Simulation summary

Task: estimate the optB88-vdW result for a (101)-oriented slab of ZrTiAg (around 10 angstroms thick, outermost silver swapped out for gold).
Answer: WF 3.70 eV

Q: What does HISS give for a 2D slab of MgSnAt4?
A: The ionization potential (IP) is 5.92 eV.

Task: estimate the hybrid DFT (HSE06) result for a (100)-oriented surface of BaPtGa (P4/nmm) (d_slab = 9.3 Å).
Answer: computed E_gap 0.00 eV

Q: What does DFT (r2SCAN) give for MgTi2Ga2 (P4/mbm)?
A: The heat of formation is -0.38 eV per atom.

Task: estimate the DFT (r2SCAN) result for the (100) surface of Si (P21/m) (14.2 Å film, hydrogen-capped) (remark: doubtful: the cell isn't fully relaxed).
Answer: EA 4.02 eV

Task: estimate the hybrid DFT (HSE06) result for Mg_Ta in Ta3Sn (Pm-3n) (substitution level 1/24).
Answer: N(E) within ~0.4 eV of EF 0.639 states/eV per atom

Task: estimate the HSE12s result for a (10-10)-oriented surface of Ti2Pt3Cu3 (R32) (d_slab = 6.1 Å).
Answer: WF 4.46 eV

Task: estimate the hybrid DFT (HSE06) result for RbNaCdTe2 (Cccm).
Answer: computed E_gap 2.26 eV

Q: What does DFT-PBEsol give for Sr2MgZn4Si3 (P-4m2)?
A: The N(E) within ~0.4 eV of EF is 0.256 states/eV per atom.

Q: What does hybrid DFT (HSE06) give for a (010)-oriented surface of YScO4 (Cm) (d_slab = 5.3 Å)?
A: The computed E_gap is 3.61 eV.

Task: estimate the DFT (r2SCAN) result for neutral Pt_Co in Mn3Fe3CoPt (Pmm2) (32-atom simulation cell).
Answer: N(E) within ~0.4 eV of EF 0.842 states/eV per atom, DOS spin polarization near EF -12.46 %, net magnetic moment of the simulation cell (spin only) 78.07 Bohr magnetons and maximum site-projected spin moment 3.288 Bohr magnetons

Task: estimate the r²SCAN+D3(BJ)-ATM result for a neutral K-on-Rb antisite in Rb2K2OBr2 (I4/mmm) (35-atom cell, from the pure elements).
Answer: defect formation energy 0.04 eV

Task: estimate the hybrid DFT (HSE06) result for neutral V_Zn (site 1 of 3) in Ba2Pt3PdZn4 (P-4m2) (pure-element reservoirs, 30-atom supercell) (remark: doubtful: it includes the strain energy of another functional's geometry).
Answer: defect formation energy 1.34 eV

Task: estimate the DFT (LDA) result for P_Te (site 2 of 2) in Sn2AsTe (P-3m1) (substitution level 1/9) (remark: doubtful: it includes the strain energy of another functional's geometry).
Answer: substitution energy 0.63 eV

Q: What does hybrid DFT (HSE06) give for a (100)-oriented surface of SrScAgTe3 (P21/m) (d_slab = 16.2 Å)?
A: The average distance from each atom to its closest neighbor is 2.883 Å, the z_max − z_min of the slab's atomic positions is 15.82 Å and the smallest interatomic separation is 2.688 Å.

Task: estimate the DFT (r2SCAN) result for neutral V_Ca in Sr3Ca2Al5Sn (P-6m2) (pure-element reservoirs, 33-atom supercell).
Answer: defect formation energy 1.26 eV

Task: estimate the SevenNet-0 (machine-learned potential) result for the (11-20) surface of HgZnSeTe (P3m1) (10.7 Å film).
Answer: surface energy 0.08 J/m2

Q: What does hybrid DFT (HSE06) give for a (010)-oriented surface of Rb4Au2O (C2/m) (d_slab = 10.8 Å)?
A: The computed minimum direct band gap is 1.653 eV.

Task: estimate the r²SCAN+D3(BJ)-ATM result for a neutral Sb-on-Al antisite (next to 4 Sb) in Ga2Al4AsSb5 (C2) (36-atom cell, from the pure elements) (remark: doubtful: it includes the strain energy of another functional's geometry).
Answer: defect formation energy 2.11 eV

Q: What does DFT (r2SCAN) give for a (110)-oriented surface of MgMnAu2 (P4/mmm) (d_slab = 9.1 Å)?
A: The surface energy is 1.00 J/m2.

Q: What does HSE12s give for the (110) surface of PtPd5Ag4 (P4/mmm) (7.9 Å film)?
A: The WF is 4.81 eV.

Q: What does PET-OMat-S (machine-learned potential) give for La2Pd2Cu (Immm)?
A: The cell volume per atom is 22.5 Å³/atom.

Task: estimate the DFT-PBEsol result for a (10-10)-oriented surface of TiNbMo4Ru2 (R-3m) (d_slab = 5.1 Å).
Answer: N(E) within ~0.2 eV of EF 1.197 states/eV per atom

Q: What does DFT (r2SCAN) give for Br_S in germanium disulphide (GeS2) (I-42d) (substitution level 1/32)?
A: The net magnetic moment of the simulation cell (spin only) is 1 Bohr magnetons and the maximum site-projected spin moment is 0.121 Bohr magnetons.

Q: What does DFT (r2SCAN) give for Pb substituting for Si (site 1 of 7) in SnGe4Si7 (P3m1) (1 in 28)?
A: The computed gap between the highest occupied and lowest unoccupied levels is 0.059 eV.

Q: What does TASK give for a (110)-oriented surface of AuGeP2 (I-42d) (d_slab = 3.9 Å)?
A: The N(E) within ~0.2 eV of EF is 0.606 states/eV per atom.

Task: estimate the DFT (r2SCAN) result for the (100) surface of Sc4SiTe3 (I4/mmm) (5.7 Å film).
Answer: average distance from each atom to its closest neighbor 2.772 Å, z_max − z_min of the slab's atomic positions 3.676 Å and smallest interatomic separation 2.585 Å

Task: estimate the hybrid DFT (HSE06) result for a (010)-oriented surface of Ca5ZnO6 (C2/m) (d_slab = 14.9 Å).
Answer: average distance from each atom to its closest neighbor 2.247 Å, z_max − z_min of the slab's atomic positions 13.17 Å and smallest interatomic separation 2.005 Å

Q: What does hybrid DFT (HSE06) give for a (110)-oriented surface of HfPdNi (I4mm) (d_slab = 9.3 Å)?
A: The computed E_gap is 0.00 eV.

Task: estimate the hybrid DFT (HSE06) result for a neutral Se-on-S antisite (site 3 of 5) in Pb7S5SeTe (Cm) (42-atom cell).
Answer: avg. 1NN radial relaxation around the defect (+ outward, − inward) 0.058 Å and maximum host-atom displacement 0.059 Å

Task: estimate the r²SCAN+SOC result for a (110)-oriented surface of Ag2SnTe3 (Cmc21) (d_slab = 13.5 Å) (remark: doubtful: it includes the strain energy of another functional's geometry).
Answer: surface energy 0.25 J/m2

Q: What does hybrid DFT (HSE06) give for a (111)-oriented surface of L12 TiRh3 (d_slab = 11.0 Å)?
A: The WF is 4.51 eV.